Simulation summary

orthorhombic sodium aluminum phosphide (Na$_3$AlP$_2$) (space group Ibam), (141) surface plane by DFT-r2SCAN → surface energy γ 0.53 J m-2
Hf2TaN4 (space group Fd-3m) by DFT-r2SCAN → bulk elastic modulus 249 GPa